First-principles data

r2SCAN gives Ba2SO (space group C2/m) (P2/m site ordering, fraction of unlike pairs = 25%) (remark: doubtful: a label or description may not fit the structure that was computed) a total-energy difference E − E(ordered Pnnm) of -22.62 meV atom⁻¹.